Q: What does r²SCAN+rVV10 give for one He atom in Al3O3N (amorphous) (at one cell's lowest site, centred 2.26 Å from the nearest atom of the undisturbed glass, closest contact He to O 2.33 Å) (remark: not checked against measurements; a learned potential made the glass)?
A: The solution energy (relative to the free gas, negative if bound) is 0.47 eV and the solution-energy zero-point correction ΔE_ZPE is 0.07 eV.

Task: estimate the RPBE on r²SCAN geometries result for a Ge-for-Ru substitution in RuAl (space group Pm-3m) (remark: not checked against measurements).
Answer: defect formation energy of dissolved Ge, chemical potentials fixed by bulk Ge and bulk Ru 0.94 eV